Calculated properties

interstitial H near the Si(111)/SiO₂ interface, 5.2 Å into the amorphous SiO2 from interface 1, bonded to 1 H at charge +1, bonded to 1 H at charge -1
functional: HISS
remark: one site in one model; shallow levels aren't counted; its rebonding leaves an atom further out short of a bond; the defect moves or rebonds away from this site
ground-state charge state in the p-type limit (E_F at the Si VBM): 1 e
equilibrium charge state at E_F = E_C in Si: -1 e